Computed values

DFT-LDA run on KI (space group Fm-3m) finished: Hill-averaged Poisson ratio = 0.292, v_L (polycrystal) = 2.759 km/s, transverse acoustic velocity v_T in polycrystalline form = 1.495 km/s, Θ_D (elastic) = 145.3 K; vs measured: Poisson's ratio = 0.3, longitudinal speed of sound = 2.496 km/s (NaCl structure, polycrystal, derived from elastic constants and density, VRH average), transverse speed of sound = 1.387 km/s (rock salt, single crystal, 298 K, Hill average of single-crystal constants, ultrasonic pulse), Debye temperature = 132 K (cubic)